r2SCAN with semicore states gives an O atom (bonded to 2 In, 1 Ga and 1 Zn at 1.88 to 2.32 Å) in low-density a-InGaZnO4 (ρ = 5.24 g/cm³) (pristine, quenched model 3) (remark: such values missed their lab check; a learned potential made the glass) a quadrupole coupling C_Q of ¹⁷O of -3.13 MHz.
r2SCAN+rVV10 gives the reaction N-H* + Si2H6 → N-SiH2(SiH3)* + H2 on amorphous Si2N2O with 1.7 NH2, 3.4 OH and 3.4 NH per nm² (1.18 nm² cell) (remark: one patch of a glass that a learned potential made; the slab has a lower form) a Bader charge of the reacting N atom at the transition state of -1.72 e and a Bader charge of the reacting Si atom at the transition state of 1.63 e.
rev-vdW-DF2 predicts that the splitting of surface-bound SiH2I2 into surface-bound SiH2I and one iodine adatom on the silicon/titanium-terminated (131) face of C54 TiSi2 (a-axis shortest, c-axis longest) (remark: this method missed its lab check; an adsorbate has partly split; it probably has a faster way to split) has an activation barrier from the adsorbed reactant of 0.08 eV.
r2SCAN-D4//ωB97X-D3(BJ) gives gaseous Zr(OMe)2 (name: dimethoxozirconium) (remark: a ground state's spin is unsure) an electronic energy of the triplet relative to the singlet of -0.05 eV.